Calculations on HP2-SiS2 (P21/c) with r²SCAN (remark: doubtful) yield a hole conductivity effective mass (directional harmonic mean) of 1.840 m₀. With AK13, we obtain for C2H10BN (P21/c) (at 1.5 GPa) (remark: doubtful) a hole conductivity effective mass (directional harmonic mean) of 4.037 m₀. With r²SCAN, we obtain for PbGe<sub>2</sub>Cl<sub>6</sub> (No. 12) (-2% uniaxial strain along [100]) a hole conductivity effective mass (directional harmonic mean) of 2.439 m₀. With r²SCAN, we obtain for Pb<sub>4</sub>CdS<sub>4</sub>Te (No. 87) (+1% uniaxial strain along [100], other dimensions held) (remark: doubtful) a hole conductivity effective mass (directional harmonic mean) of 0.428 m₀. With r²SCAN, we obtain for GaAl<sub>3</sub>P<sub>3</sub>As (No. 160) a hole conductivity effective mass (directional harmonic mean) of 0.305 m₀, a polycrystalline shear modulus in the Voigt-Reuss-Hill approximation of 51.01 GPa, a polycrystalline Young's modulus (Hill) of 127.8 GPa, a c<sub>11</sub> of 163.1 GPa and a c<sub>12</sub> of 52.19 GPa. Calculations on C<sub>6</sub>H<sub>8</sub>B<sub>2</sub>O<sub>4</sub> (No. 2) with rVV10 (remark: doubtful) yield a hole conductivity effective mass (directional harmonic mean) of 1.643 m₀. With r²SCAN, we obtain for BaCdH4F8 (F222) (remark: doubtful) a hole conductivity effective mass (directional harmonic mean) of 4.926 m₀. With rVV10, we obtain for C16H14IN3S2 (P1) (remark: doubtful) a hole conductivity effective mass (directional harmonic mean) of 6.033 m₀. Calculations on PbAl2ZrO6 (R32) with r²SCAN yield a hole conductivity effective mass (directional harmonic mean) of 1.282 m₀. Calculations on Cd5SSeTe3 (R3m) (under biaxial strain of +4.5% in the (0001) plane) with PBEsol yield a hole conductivity effective mass (directional harmonic mean) of 0.341 m₀, a strain energy of 27.27 meV atom⁻¹ and a mean in-plane stress σ<sub>∥</sub> (positive = tensile) of 3.128 GPa. With r²SCAN, we obtain for CsRbCu<sub>4</sub>Cl<sub>4</sub>I<sub>2</sub> (No. 6) (remark: doubtful) a hole conductivity effective mass (directional harmonic mean) of 2.908 m₀. With SG4, we obtain for YBO<sub>2</sub>Se (No. 36) (+2.4% uniaxial strain along [010], other dimensions held) (remark: doubtful) a hole conductivity effective mass (directional harmonic mean) of 0.672 m₀. Calculations on PbSrBiSbO<sub>6</sub> (No. 216) with PBEsol yield a hole conductivity effective mass (directional harmonic mean) of 0.643 m₀. Calculations on cubic double perovskite Sr<sub>2</sub>AlNbO<sub>6</sub> (+3% biaxial strain in the (001) plane, other dimensions held) with LMBJ (remark: doubtful) yield a hole conductivity effective mass (directional harmonic mean) of 1.425 m₀. With rVV10, we obtain for GeH<sub>3</sub>Cl (No. 36) (-1% biaxial strain in the (001) plane) (remark: doubtful) a hole conductivity effective mass (directional harmonic mean) of 1.333 m₀. With r²SCAN, we obtain for BaSrGeAs<sub>2</sub> (No. 4) (+1.5% biaxial strain in the (001) plane) a hole conductivity effective mass (directional harmonic mean) of 0.783 m₀, a strain energy of 3.392 meV atom⁻¹ and a mean in-plane stress σ<sub>∥</sub> (positive = tensile) of 1.250 GPa. Calculations on Sn<sub>2</sub>SSe (No. 26) with LDA yield a hole conductivity effective mass (directional harmonic mean) of 0.858 m₀. Calculations on SrCa2Tl4O9 (R32) with PBEsol (remark: doubtful) yield a hole conductivity effective mass (directional harmonic mean) of 1.703 m₀. With rev-vdW-DF2, we obtain for Pt5PdS12 (C2/m) (+0.8% uniaxial strain along [100]) a hole conductivity effective mass (directional harmonic mean) of 1.412 m₀, a strain energy of 0.532 meV atom⁻¹ and a uniaxial stress (tension positive) of 1.123 GPa. With r²SCAN, we obtain for Y<sub>3</sub>Ta<sub>2</sub>N<sub>5</sub>O<sub>2</sub> (No. 139) (at 10 GPa) (remark: doubtful) a hole conductivity effective mass (directional harmonic mean) of 0.243 m₀. With PBEsol, we obtain for CsHgTlCl<sub>6</sub> (No. 149) (remark: doubtful) a hole conductivity effective mass (directional harmonic mean) of 4.257 m₀. Calculations on C<sub>6</sub>H<sub>8</sub>O<sub>4</sub> (No. 1) (+3.6% biaxial strain in the (010) plane, other dimensions held) with SCAN+rVV10 (remark: doubtful) yield a hole conductivity effective mass (directional harmonic mean) of 5.146 m₀. Calculations on CsGeTaS5 (P-1) (at 1 GPa) with PBEsol yield a hole conductivity effective mass (directional harmonic mean) of 0.622 m₀. Calculations on BaMgC2N4 (R-3m) with mBEEF (remark: doubtful) yield a hole conductivity effective mass (directional harmonic mean) of 1.129 m₀.